Simulation summary

Compound	Symmetry	System	Functional	Result
Ca5Ag2Cd	Fmmm	In substituting for Ag, 1 in 8	PBEsol	density of states within about 0.4 eV of the Fermi energy 0.748 states/eV per atom
SnAuLa	#216	(110) surface plane, 12.2 Å film	HSE06	calculated VBM–CBM gap 0.00 eV
IrLaSbO	#129	-	r²SCAN+D3(BJ)-ATM	formation enthalpy -1.94 eV/atom
V$_5$Si	#65	-	MACE-MPA-0 (machine-learned potential)	formation enthalpy -0.25 eV/atom